Calculated properties

crystal	space group	method	remark	magnetic moment [μB per atom]
potassium neodymium niobium oxide (KNd₂NbO₆)	P2₁/c	r2SCAN+rVV10	4f moments left out	0.00
CaPdBi	Pnma	r2SCAN+rVV10	-	0.00
BaSi(PO₄)₂	C2/m	r2SCAN	-	0.00
barium calcium manganese oxide (Ba₇Ca₂Mn₅O₂₀)	R-3m	r2SCAN+U	-	0.00
BaSrZnWO6	F-43m	r2SCAN	-	0.00
Cu-Al compound Cu₅Al₆	Immm	r2SCAN	-	0.00
BaCu2Zn3	P6/mmm	r2SCAN+rVV10	-	0.00
Ca-Ni-Al compound CaNi₃Al₂	P6/mmm	r2SCAN	-	0.00